According to DFT-HSE06, Ga on Si's site next to Zr on Si's site in alpha-quartz SiO2 [P3221] (charge 0, spin 1/2, about C1 symmetry, nucleus: Si with 4 O at 1.60 to 1.62 Å, 3.46 Å from the atom with the most spin) (remark: HSE06, which gave the structure, may spread the hole too far; the isotropic part lacks core polarization) has an isotropic ²⁹Si hyperfine coupling a of 7.86 MHz and an axial ²⁹Si hyperfine coupling b (A∥ = a + 2b) of -0.63 MHz.
According to PBEsol on r²SCAN geometries, the recoil ejection of H from the surface of hydroxylated monoclinic HfO₂(001) with 7.6 bridging OH per nm² (H recoil perpendicular to and away from the surface, outermost site, 1 H–O surface bond, cell area 1.06 nm², 0 K) (remark: not checked against measurements) has a frozen-atom removal energy (to take neutral H far away with every atom frozen) of 5.31 eV.